Simulation summary

| Crystal | Case | Functional | Remark | Initial-state F 1s binding-energy shift from the perfect crystal (one atom 4.1 Å from the defect's centre) [eV] |
|---|---|---|---|---|
| fluorite calcium fluoride | complex formed by substitutional sodium on the calcium site and substitutional oxygen on the fluorine site (Na_{Ca}–O_{F}), in the q = +2 charge state | r²SCAN | such values missed their lab check, which had only other elements; HSE06 may give another structure | 1.19 |